First-principles data

According to RPBE, diffusive transport of titanium along the Σ5[001](210) symmetric tilt GB in tungsten (bcc) (remark: the same calculation in r2SCAN missed its lab check; may depend on the cell's width) has a migration energy of the substitutional titanium–tungsten vacancy complex along [001] of 2.72 eV and an activation energy for migration of the Ti interstitial or interstitialcy along [1-20] of 2.51 eV.